According to r2SCAN, antipolar orthorhombic Pbca Hf₀.₇₅Zr₀.₂₅O₂ with a germanium cation fraction of 3.12% (stress-free, one quasi-random Hf23Zr8GeO64 cell) (remark: not checked against measurements) has a shortest lattice parameter of the pseudocubic cell of 5.012 Å, an intermediate-length cell edge in the pseudocubic setting of 5.064 Å and a pseudocubic long-axis length of 5.225 Å.
According to r²SCAN+rVV10, monoclinic (P21/c) ZrO2 with Sn on 6.25% of the cation sites (clamped to the polar phase's (001) plane at +2% biaxial strain, in its own lowest orientation, one quasi-random Zr30Sn2O64 cell) (remark: not checked against measurements) has a shortest lattice parameter of the pseudocubic cell of 5.149 Å, an intermediate-length cell edge in the pseudocubic setting of 5.158 Å and a pseudocubic long-axis length of 5.381 Å.
At the r2SCAN level, antipolar orthorhombic (Pbca) HfO₂ doped with 6.25 cat.% Gd, charge-compensated by oxygen vacancies on 1.56% of the O sites (clamped to the polar phase's (111) plane at -2% biaxial strain, in its own lowest orientation, one quasi-random Hf30Gd2O63 cell) (remark: not checked against measurements) shows a shortest lattice parameter of the pseudocubic cell of 5.014 Å, an intermediate-length cell edge in the pseudocubic setting of 5.056 Å and a pseudocubic long-axis length of 5.202 Å.
At the LDA level, the noncentrosymmetric orthorhombic Pca2₁ polymorph of ZrO₂ (clamped to the polar phase's (101) plane at +3% biaxial strain, in its own lowest orientation) (remark: not checked against measurements) shows a shortest lattice parameter of the pseudocubic cell of 5.044 Å, an intermediate-length cell edge in the pseudocubic setting of 5.167 Å and a pseudocubic long-axis length of 5.227 Å.